DFT results

F-modified Si(100) (13.5 F nm⁻² added to the bare p(2×2) buckled-dimer reconstruction), one impact of a neutral 15 eV Ar atom, along the normal, straight-in line passing 0.72 Å from F (z = +1.0 Å) and 1.81 Å from Si (z = −0.2 Å), z from the top, slab at 0 K, when the projectile feels its largest force | r²SCAN+rVV10 on r²SCAN geometries (remark: not checked against measurements; one trajectory, not a mean) | system potential energy measured from that of the unperturbed target and the free projectile 5.58 eV